According to HSE, B on Si's site next to N on O's site in alpha-quartz SiO2 (P3221) (in its lowest form at each charge) (remark: the supercell may bias an open shell's anisotropy; not checked against measurements) has a lowest principal value of the elastic dipole tensor for q = -1, E_F = E_VBM (positive = expansive) of -4.4 eV, an elastic dipole tensor, middle principal component, q = -1, E_F at VBM, positive if the defect expands the lattice of -3.2 eV and a P_1 in the -1 charge state for E_F = E_v (elastic dipole principal values ordered P_1 ≥ P_2 ≥ P_3, positive for dilatation of the crystal) of -0.3 eV. According to r²SCAN on HSE06 geometries, the iron-sulfur pair (FeGa–SN) in alpha-GaN (charge 0, spin 2, about Cs symmetry, nucleus: S with 3 Ga at 2.23 to 2.24 Å and 1 Fe at 2.29 Å, part of the defect, 2.29 Å from the atom with the most spin) (remark: the isotropic part lacks core polarization) has a ³³S Fermi contact hyperfine coupling of 13.3 MHz and a ³³S axial hyperfine coupling constant b (where A∥ = a + 2b) of 1.22 MHz. At the HISS level, Y on Hf's site next to interstitial H in monoclinic HfO2 (P21/c) (net spin 1 μB at charge -1 and 0 μB at charge -2, in a metastable form at charge -2) (remark: one charge is never the lowest (negative U); a lower electronic state was found; the pair isn't bound at some charges; the host also self-traps holes; such values missed their lab check) shows a classical (Franck-Condon) emission energy for radiative hole capture at charge -2 of 5.65 eV. According to rev-vdW-DF2, CH3CHOH adsorbed on Ir(111) precovered with 1.9 (Cp) per nm² (1.61 nm² cell) (remark: this method missed its lab check on clean surfaces; the layer has a lower arrangement that the search missed; the clean surface's cell may differ in width) has a shift in adsorption energy vs. the clean surface (positive if weaker) of 0.15 eV. According to PBEsol ΔSCF on HSE06 geometries, an O atom (bonded to 3 Al at 1.79 to 1.91 Å; 2.5 Å from the defect's centre; 2.8 Å into the amorphous Al2O3 from the interface) at an O vacancy (charge 0; 3.1 Å into the amorphous Al2O3 from the interface) in a stack of amorphous HfO₂ on an amorphous Al₂O₃ substrate (remark: atoms' shifts narrowly missed their lab check; one small model of the interface) has a ΔBE (O 1s, same atom, with defect minus without) of 0.06 eV, an initial-state O 1s binding energy shift relative to the same atom in the defect-free structure of 0.23 eV and a final-state contribution to the O 1s core-level shift relative to the same atom without the defect of -0.17 eV. At the transition-state theory on HSE06-D3(BJ)//r²SCAN+rVV10 level, the reaction SiCl4(g) → SiCl3* + Cl* (dissociative adsorption) at two top atoms that face each other across a trough (bare Si and bare Si) on otherwise hydrogen-terminated Si(110) surface (surface cell area 1.25 nm²) (remark: r2SCAN+rVV10 missed its lab check on barriers) shows a log rate (base 10, s⁻¹ per free site) with the gas at 1 Torr as the initial state, at 400 °C of 0.5, a log rate (base 10, s⁻¹ per free site) with the gas at 1 Torr as the initial state, at 600 °C of 0.9, a log rate (base 10, s⁻¹ per free site) with the gas at 1 Torr as the initial state, at 800 °C of 1.2, a log rate (base 10, s⁻¹ per free site) with the gas at 1 Torr as the initial state, at 1000 °C of 1.4, a log10 of the rate constant in s⁻¹ from the adsorbed state at 400 °C of 8.0 and a log10 of the rate constant in s⁻¹ from the adsorbed state at 600 °C of 9.0. At the GGA-PBEsol level, a gallium interstitial defect (Gaᵢ) in cubic BN (No. 216) (ground-state configuration along the migration path) (remark: a rival form or path lies close; not checked against measurements) shows a relaxation volume (charge state +1, electron reservoir at the VBM) of 20.6 Å^3 and a relaxation volume ΔV_rel of the +1 charge state, Fermi energy at the conduction band edge of 21.0 Å^3. According to BEEF-vdW on rev-vdW-DF2 geometries, an ordered monolayer of the carboxylic acid C9H18O2 (R-COOH → RCOO* + H*, R = octyl, H* on a surface anion) on bare monoclinic ZrO2(001) (remark: this kind of calculation missed its lab check; at one density or more, includes a rearrangement of the surface) has an optimal packing density in terms of energy per molecule, comparing 2.48 and 3.73 of 2.48 molecules/nm².